Computed values

Ge-I, N-Ga pair (N_Ge–Ga_Ge), at the measured lattice, charge -1, spin 1/2, about C3v symmetry, nucleus: Ge with 4 Ge at 2.45 to 2.46 Å, 9.67 Å from the atom with the most spin, mean of 3 alike | PBEsol on HSE06 geometries (remark: the cell is far too small for this state; sensitive to the k-mesh; rough, as it's sensitive to the k-mesh; the isotropic part lacks core polarization) | isotropic ⁷³Ge hyperfine constant -8.15 MHz | uniaxial part (A∥ − A_iso)/2 of the Ge-73 hyperfine tensor -0.16 MHz